First-principles data

Crystal  System  Theory  Remark  Adsorption energy for molecular (undissociated) adsorption, negative if favourable [eV]
bare Cu(111)  tetrakis(ethylmethylamido)hafnium adsorbed on a full inhibitor layer of pyridine (bound by pyridine → C5H4N* + ½ H2; 4.7 per nm²), less one molecule per cell,, 1.48 nm² cell  optB88-vdW//r2SCAN+rVV10  not checked against measurements  -1.31
OH-terminated amorphous SiO2 (4.1 OH nm⁻²)  butylamine adsorbed, 1.45 nm² of surface per supercell  ωB97M-V//r2SCAN+rVV10  not checked against measurements; one patch of a glass that a learned potential made; the slab has a lower form  -1.23
clean (110) surface of tungsten  MoCl5 adsorbed on a full inhibitor layer of methanethiol (bound by MeSH → CH3S* + ½ H2; 8.1 per nm²), less one molecule per cell,, 1.48 nm² of surface per supercell  rev-vdW-DF2//r2SCAN+rVV10  not checked against measurements; the adsorbed precursor is ionized, so this holds only at about one per cell; the reference layer relaxed to a lower form  -2.04
clean (0001) surface of ruthenium  (cyclopentadienyl)tris(dimethylamido)hafnium adsorbed on a full inhibitor layer of hexanethiol (bound by HexSH → C6H13S* + ½ H2; 5.7 per nm²), less one molecule per cell,, 1.57 nm² of surface per supercell  rev-vdW-DF2//r2SCAN+rVV10  not checked against measurements  -0.65
clean (100)-oriented TiN surface  H2O adsorbed on a full inhibitor layer of butanethiol (bound by BuSH → C4H9S* + ½ H2; 5.6 per nm²), 1.78 nm² of surface per supercell  RPBE//r2SCAN+rVV10  r2SCAN+rVV10 missed its lab check on layers' densities and losses; includes a rearrangement of the surface  0.30
amorphous Si3N4 with 4.3×10¹⁴ cm⁻² NH2 and 4.3×10¹⁴ cm⁻² NH  tricarbonyl(2,3-dimethylbutadiene)ruthenium adsorbed on a full inhibitor layer of acetylacetone (enol) (bound by Hacac + NH2* → C5H7O2* + NH3; 3.4 per nm²), 1.16 nm² of surface per supercell  r2SCAN+rVV10  not checked against measurements; one patch of a glass that a learned potential made; the slab has a lower form  -0.59
OH-terminated amorphous HfO2 (6.7 OH nm⁻²)  tricarbonyl(trimethylenemethane)ruthenium adsorbed on a full inhibitor layer of ethanol (bound by EtOH + OH* → C2H5O* + H2O; 5.9 per nm²), less one molecule per cell,, 1.19 nm² of surface per supercell  HSE06-D3(BJ)//r2SCAN+rVV10  not checked against measurements; one patch of a glass that a learned potential made  -0.69
clean (110) surface of molybdenum  trimethylgallium adsorbed on a full inhibitor layer of butanethiol (bound by BuSH → C4H9S* + ½ H2; 5.9 per nm²), 1.54 nm² of surface per supercell  r2SCAN+rVV10  not checked against measurements  -0.41
dimerized Si(100)-(2×1) surface saturated with one H atom per dimer atom  SiCl4 adsorbed, 1.18 nm² of surface per supercell  rev-vdW-DF2//r2SCAN+rVV10  not checked against measurements  -0.30
amorphous Al2O3 with 7.2 OH per nm²  MoOCl4 adsorbed on a full inhibitor layer of bis(dimethylamino)dimethylsilane (bound by SiMe2(NMe2)2 + H* → SiC4H12N* + C2H7N; 1.8 per nm²), 1.11 nm² cell  optB88-vdW//r2SCAN+rVV10  not checked against measurements; one patch of a glass that a learned potential made; the slab has a lower form  -0.91